Calculated properties

WSi2 (I4/mmm), Os migration by the interstitial mechanism
functional: PBEsol on r2SCAN geometries
remark: not checked against measurements; may not be converged with the cell's size
formation energy of the highest transition state for Os migration, referenced to bulk Os: 9.11 eV

MoSi2 (I4/mmm), Co migration by the interstitial mechanism
functional: PBEsol on r2SCAN geometries
remark: not checked against measurements; may not be converged with the cell's size
formation energy of the highest transition state for Co migration, referenced to bulk Co: 5.43 eV

ZrB₂ (zirconium diboride) (P6/mmm), Tiᵢ migration
functional: RPBE on r2SCAN geometries
remark: not checked against measurements; may not be converged with the cell's size; a lower path may be missing
formation energy of the highest transition state for Ti migration, referenced to bulk Ti: 11.65 eV